compound & space group & system & theory & remark & result \\
\hline
WMo(001) & P2$_1$/m & d$_{slab}$ = 5.1 Å & DFT (r2SCAN) & - & electronic DOS in a window of about ±0.2 eV centered on the Fermi energy 0.954 states/eV per atom \\
GaAlP$_2$ & R3m & neutral vacancy on the gallium sublattice, 28-site supercell & WC & doubtful: the moment doesn't fit the electron count, so bands are partly filled on this k-mesh & net μ$_{spin}$ per cell 1.172 μB; maximum spin magnetic moment on a single atom 0.155 μB \\
SrCa2F6 & I4/mmm & (100) surface, 7.8 Å film & PET-MAD-S 1.6 (machine-learned potential) & - & specific surface energy 0.7 J m-2 \\
FeB-type titanium monoboride & - & - & DFT (PBE) & - & electronic DOS in a window of about ±0.4 eV centered on the Fermi energy 0.546 states/eV per atom \\
AuIn2 & - & (110) film, about 9 Å thick, with Li for the outermost Au & DFT (PBEsol) & - & work function φ 3.7 eV \\
GaY$_2$N$_3$ & P3m1 & neutral vacancy on the yttrium sublattice (site 1 of 4), 36-atom supercell, referenced to the pure elements & DFT (PBEsol) & - & formation energy E$_f$ 9.9 eV \\
AlBN$_2$(010) & Cm & d$_{slab}$ = 8.1 Å & SevenNet-l3i5 (machine-learned potential) & - & specific surface energy 1.4 J m-2 \\
Cd6S5Se & P3m1 & neutral S vacancy (site 2 of 5), 36-atom cell & DFT (PBE) & - & calculated max. energy gap near E$_F$ 0.978 eV; calculated electronic gap between occupied and empty levels 0.978 eV \\
CdZn$_3$Sn$_2$O$_8$ & Imm2 & - & LAK & - & calculated max. energy gap near E$_F$ 1.485 eV; calculated electronic gap between occupied and empty levels 1.485 eV \\
GaP (gallium(III) phosphide) & R$\bar{3}$m & - & DFT (r2SCAN) & - & a-axis length 3.842 Å; c 19.11 Å \\
Ga$_3$Te$_2$Se & - & 2D sheet & HSE06+D3(BJ) & doubtful & electron affinity 3.5 eV \\
bct Sn & I4/mmm & - & DFT (PBE) & - & electronic DOS in a window of about ±0.4 eV centered on the Fermi energy 0.547 states/eV per atom \\
MgZnO$_2$(010) & Cm & d$_{slab}$ = 5.0 Å & DFT-LDA & - & specific surface energy 1.7 J m-2 \\
In$_8$P$_3$As$_5$ & Pm & neutral vacancy on the arsenic sublattice (site 2 of 5), 32-site supercell & DFT (r2SCAN) & - & mean radial displacement of the defect's first coordination shell (positive outward) -0.179 Å; largest host-atom relaxation distance 0.560 Å \\
LaB5C & P4mm & (110) surface, 14.7 Å film & r²SCAN+SOC & doubtful: it includes the strain energy of another functional's geometry & specific surface energy 1.9 J m-2 \\
ScCo$_2$Si$_2$(100) & I4/mmm & d$_{slab}$ = 7.5 Å & DFT (PBE) & doubtful: it includes the strain energy of another functional's geometry & specific surface energy 2.3 J m-2 \\